Calculated properties

Q: What does LAK on r²SCAN geometries give for an In atom (bonded to 6 O; 3.66 Å from the defect) at an O vacancy holding one H (charge +1; as H on metal; the missing O was bonded to 2 In and 1 Ga; nearest metals Ga at 1.8 Å, In at 2.6 Å, In at 2.6 Å, Ga at 2.9 Å and In at 3.6 Å) in amorphous indium gallium oxide with an atomic In:Ga ratio of 3:1 (remark: such values missed their lab check, which had only other elements; a learned potential made the glass)?
A: The ¹¹⁵In NMR quadrupolar coupling parameter C_Q is -95 MHz.

Task: estimate the LDA on r²SCAN+rVV10 geometries result for a 180° domain wall of (010) orientation in Hf₀.₅Zr₀.₅O₂ in its polar orthorhombic Pca2_1 structure (with the tetragonal pattern reversed and the polar layers in register, which is locally Pbca, cations ordered in planes that alternate along c, at -2% biaxial strain across the polar axis) (remark: not checked against measurements).
Answer: areal energy density of the domain wall -65.4 mJ/m² and barrier for rigid one-step wall motion, O staying in its cation tetrahedron 417.2 mJ/m²

Task: estimate the r²SCAN with semicore states result for an O atom (bonded to 1 In, 2 Ga and 1 Zn at 1.89 to 2.45 Å) in a-InGaZnO (In:Ga:Zn = 4:2:3) (pristine, quenched model 2) (remark: such values missed their lab check; a learned potential made the glass; the sign means little, as η is near 1).
Answer: NQCC C_Q for ¹⁷O -1.81 MHz

Q: What does PBE0-D3(BJ)//ωB97X-D3(BJ) give for dissociative electron ionisation of isolated Co(CO)₂(NO)(OH₂) (products: Co(CO)(NO)(OH₂), CO⁺, 2 e⁻) (remark: not checked against measurements)?
A: The thermochemical threshold E_th(0 K) is 15.21 eV.

Task: estimate the r²SCAN-D4//ωB97X-D3(BJ) result for the gas-phase dissociative electron attachment e⁻ + B(OEt) → B⁻ + OEt (remark: not checked against measurements; a structure keeps a stray imaginary mode).
Answer: thermochemical threshold E_th(0 K) 5.45 eV

Task: estimate the rev-vdW-DF2 result for the band of the Si-C stretch of CH2 bonded to C and Si (mixed with the skeletal bend at Si bonded to C, two Cl and O; symmetric Si-O stretch of O bonded to two Si; one mode per cell) at the reacting site after the step O-H* + Si(nPr)Cl3 → O-Si(nPr)Cl2* + HCl on α-cristobalite SiO2(101) with 4.9 single silanols per nm² (1.6 nm² cell) (remark: such values missed their lab check in r2SCAN+rVV10; the product may have lower forms).
Answer: harmonic wavenumber 762 cm^-1

Q: What does DFT-LDA give for an AbA BaB AcA-stacked MoS₂/MoS₂/WS₂ heterotrilayer (bottom layer first) (site letters run upward, cations lowercase and anions uppercase, layers constrained to equal in-plane lattice constants) (remark: not checked against measurements; the LDA lacks long-range dispersion)?
A: The interlayer E_bind (per interface) is 12.65 meV/Å^2.

Task: estimate the r²SCAN ΔSCF on r²SCAN+rVV10 geometries result for a Cl atom (bonded to Al; accepting an H bond from O; one of 2 alike) of intact adsorbed AlCl3 on a-InGaZnO₄ (6.9 OH/nm²) (areal coverage of 0.86 per square nanometer) (remark: its lab check passed, but had no case like this; one small patch, and a learned potential made the glass; the surface is metastable, as it has a lower form; a bond of the surface opens).
Answer: Cl 2p3/2 core-electron binding energy (CEBE) from the adsorbate-free substrate's vacuum level on a scale anchored to one measured line 203.90 eV

Q: What does HSE06 on r²SCAN geometries give for an O atom (bonded to 2 In and 2 Zn; 2.83 Å from the defect) at an O vacancy holding two H (charge +2; as one H on metal and a hydroxyl; the missing O was bonded to 2 In and 1 Zn; nearest metals Zn at 1.9 Å, In at 2.0 Å, In at 2.3 Å, In at 3.2 Å and In at 3.4 Å) in amorphous In-Zn oxide (In:Zn = 1:1) (remark: such values missed their lab check; a learned potential made the glass)?
A: The NQCC C_Q for ¹⁷O is 3.13 MHz.

Q: What does transition-state theory on optB88-vdW//r²SCAN+rVV10 give for the reaction O-H* + HfCl4 → O-HfCl3* + HCl at a full inhibitor layer of aniline (bound by aniline + OH* → C6H6N* + H2O; 2.7 per nm²), less one molecule per cell, on a-TiO₂ (4.1 OH/nm²) (10 Pa gas pressure, 1.46 nm² cell) (remark: not checked against measurements; one patch of a glass that a learned potential made; with estimated vibrations)?
A: The log10(r_net / s⁻¹) per site at 150 °C, competing reactions neglected is 2.9, the log10(r_net / s⁻¹) per site at 250 °C, competing reactions neglected is 4.1 and the log10(r_net / s⁻¹) per site at 350 °C, competing reactions neglected is 4.1.

Task: estimate the r²SCAN+rVV10 result for AlN(10-10), with one OH on each top Al and one H on each top N, after adsorbing 4.3 HCl per nm² (0.93 nm² surface cell) (remark: a rebuilt layer, which a real surface needn't reach; the starting surface has a lower form).
Answer: q_Cl from Bader charge analysis, averaged over added Cl with 1 Al in the first coordination shell -0.83 e and d(Cl-Al), mean for added Cl bonded to 1 Al 2.081 Å

Task: estimate the r²SCAN ΔSCF on r²SCAN+rVV10 geometries result for a Cl atom (in Cl4Mo; bonded to Mo, and to Ti of the surface; one of 4 alike) of the adsorbed product of the step MoCl5 → MoCl4* + Cl* on clean TiN(100) (areal coverage of 0.86 per square nanometer) (remark: its lab check passed, but had no case like this; the product may have lower forms).
Answer: Cl 2p3/2 binding energy (referenced to the Fermi level, calibrated to one measured line) 199.00 eV

Task: estimate the RPBE on r²SCAN geometries result for the inclusion of four cubically stacked layers on (0001) in Os (P63/mmc) (both faces together) (remark: not checked against measurements).
Answer: planar fault energy 1455 mJ/m²

Task: estimate the rev-vdW-DF2 result for Al(CH3CH(CH2)CH3)2(acac) adsorbed on Al/Rh-terminated RhAl(110) (acac: acetylacetonate) (remark: this method missed its lab check on binding energies).
Answer: ΔG_ads (harmonic approximation, 200 °C, 10 Pa) -0.14 eV, ΔG_ads (harmonic approximation, 300 °C, 10 Pa) 0.22 eV and ΔG_ads (harmonic approximation, 400 °C, 10 Pa) 0.58 eV

Q: What does PBE0-D3(BJ)//ωB97X-D3(BJ) give for the gas-phase ion-pair formation e⁻ + IrMe(CO) → IrMe⁻ + CO⁺ + e⁻ (remark: not checked against measurements)?
A: The thermochemical threshold E_th(0 K) is 15.34 eV.

Q: What does RPA@PBEsol//r²SCAN+rVV10 give for AlCl₃ adsorbate on Si(111) with a complete Si–Cl termination layer (molecular adsorbate, areal density 0.87 nm⁻²) (remark: not checked against measurements; counts from the monomer, though the vapour can be largely dimers)?
A: The E_slab+ads − E_slab − E_ads,free is -0.27 eV.

Q: What does r²SCAN+rVV10 give for wurtzite AlN doped with 25% B on the cation sites (fully relaxed Al₃₆B₁₂N₄₈ supercell, one special quasi-random structure) (remark: not checked against measurements)?
A: The a lattice parameter is 2.973 Å and the unit-cell edge c is 4.800 Å.

Task: estimate the PBE0-D3(BJ)//ωB97X-D3(BJ) result for the gas-phase electron-impact dissociative ionization SiCl₂(OH)₂ + e⁻ → Cl⁺ + SiCl(OH)₂ + 2e⁻ (remark: not checked against measurements).
Answer: thermochemical threshold E_th(0 K) 17.78 eV

Task: estimate the LC-ωPBE-D3(BJ)/SMD//B3LYP-D4 result for the aqueous cleavage of the Si-Si bond of Si(OSiH3)2(SiH3)-SiH3 (a cluster model of silicon under its native oxide) by F⁻ (3 additional explicit water molecules, 1 M etchant, associative mechanism) (remark: this method missed its lab check).
Answer: Gibbs free energy of the reactant complex relative to the separated reactants at 25 °C 34.9 kJ mol⁻¹, Gibbs free energy of the first intermediate (adduct) relative to the separated reactants at 25 °C 36.6 kJ mol⁻¹, free energy of the second transition state (Si–Si bond breaking) with respect to the isolated reactants at 25 °C 68.1 kJ mol⁻¹, ΔG of the second intermediate vs. separated reactants (bond broken, new group bound to the center, 25 °C) 64.5 kJ mol⁻¹, Gibbs free energy change at 25 °C from the isolated reactants to the third transition state (transfer of hydrogen) 76.2 kJ mol⁻¹ and free energy of the product complex with respect to the isolated reactants at 25 °C -71.2 kJ mol⁻¹

Q: What does CCSD(T)//ωB97X-D3(BJ) give for e + SnClI₃ → Cl + SnI₃+ + 2e (dissociative ionization, gas phase) (remark: not checked against measurements)?
A: The thermochemical threshold E_th(0 K) is 11.04 eV.

Task: estimate the CCSD(T)//PBE0-D3(BJ) result for the gas-phase reaction GaMe2(tBu) → GaMe2 + tBu (remark: not checked against measurements).
Answer: bond dissociation enthalpy (BDE) at 298 K 278.1 kJ mol⁻¹

Task: estimate the r²SCAN+rVV10 result for the reaction hexyne → C6H10* (in which its C bonds to the surface's O; hexyne = 3-hexyne) on hydroxylated m-ZrO₂(-111) slab carrying 4.5 bridging OH per nm² (1.33 nm² supercell).
Answer: length of the new C-O bond in the product 1.41 Å

Task: estimate the HSE06 ΔSCF on r²SCAN geometries result for an O atom (neighbours Ga at 1.82 Å (which has 4 O), Ga at 1.85 Å (4 O), In at 2.17 Å (5 O)) in a-InGaZnO (In:Ga:Zn = 3:1:2) (pristine, quenched model 5) (remark: not checked against measurements; a learned potential made the glass).
Answer: O 1s core-level shift (CLS) from the mean O binding energy in the pristine film 0.90 eV

Task: estimate the rev-vdW-DF2//r²SCAN+rVV10 result for methoxo(methyl)bis(methylcyclopentadienyl)hafnium adsorbed on bare W(110) (1.13 nm² cell) (remark: this method missed its lab check on desorption; crowded by its periodic images; the adsorbed molecule has a nearly broken bond).
Answer: energy of molecular adsorption, with negative values meaning bound -2.56 eV

Q: What does ωB97M-V/C-PCM//B3LYP-D4 give for the Ge–H bond-breaking reaction of Ge(SiH₃)₃–H, a cluster model for SiGe, with HF₂⁻(aq) (3 more waters included explicitly, 1 mol dm⁻³ etchant, proceeds directly with no adduct) (remark: this method missed its lab check; ωB97M-V's barriers for Ge and SiGe are far above those from measured etch rates)?
A: The overall free-energy barrier ΔG‡ (25 °C, largest climb from the reactants or any earlier minimum) is 144.9 kJ mol⁻¹ and the log10 of the Eyring rate constant per bond (s⁻¹) at 25 °C and 1 M etchant is -12.6.

Q: What does ωB97M-V//ωB97X-D3(BJ) give for the gas-phase dissociative ionization e⁻ + TeO2Br2 → TeO2Br⁺ (rearranged) + Br + 2 e⁻ (remark: not checked against measurements)?
A: The thermochemical threshold E_th(0 K) is 10.96 eV.

Q: What does PBEsol at r²SCAN's lattice give for P_{Si}-Cᵢ in 4H-carborundum (4H polytype, charge -1, C1 but nearly Cs symmetry, local vibrational mode: the highest of 3, an asymmetric C-C-P stretch)?
A: The harmonic wavenumber is 1390 cm^-1.

Task: estimate the PW6B95-D3(BJ)//ωB97X-D3(BJ) result for the gas-phase reaction Si(CH3)3(NHSi(CH3)3) + SiF(OH)(OSiH3)2 → Si(CH3)3(OSiF(OSiH3)2) + Si(CH3)3(NH2) (second reactant: a molecular model of a silanol beside a fluoride; surface modeled: silica) (remark: not checked against measurements).
Answer: enthalpy change from reactants to products at 298 K -61.7 kJ mol⁻¹

Task: estimate the transition-state theory with Eckart tunneling on PW6B95-D3(BJ)//ωB97X-D3(BJ) result for the gas-phase protolysis CoCp2 + CH3OH → Co(CH3O)Cp + CpH (remark: the same calculation in ωB97M-V missed its lab check on rates; needs a change of spin, so may be far slower).
Answer: log₁₀ of the high-pressure limiting rate coefficient in cm³ molecule⁻¹ s⁻¹ for the quartet channel at 100 °C -24.7, log₁₀ of the high-pressure limiting rate coefficient in cm³ molecule⁻¹ s⁻¹ for the quartet channel at 200 °C -22.2, log₁₀ of the high-pressure limiting rate coefficient in cm³ molecule⁻¹ s⁻¹ for the quartet channel at 300 °C -20.6 and log₁₀ of the high-pressure limiting rate coefficient in cm³ molecule⁻¹ s⁻¹ for the quartet channel at 400 °C -19.4

Q: What does RPBE//rev-vdW-DF2 give for the reaction Ni(iPr-dad)* → Ni* + iPr-dad* on Ni(111) (iPr-dad: 1,4-diisopropyl-1,4-diazabutadiene) (remark: this method puts whole depositions too far uphill)?
A: The surface reaction energy ΔE, each adsorbate in its own cell is 0.52 eV.

Task: estimate the ωB97M-V without VV10//ωB97X-D3(BJ) result for gaseous HfOF2 (name: difluorooxohafnium).
Answer: μ_tot 4.58 D

Q: What does ωB97M-V//ωB97X-D3(BJ) give for the reaction RuH₂F(g) + e⁻ → RuHF⁻(g) + H(g) (remark: not checked against measurements; a species has a lower, rearranged form)?
A: The thermochemical threshold E_th(0 K) is 0.48 eV.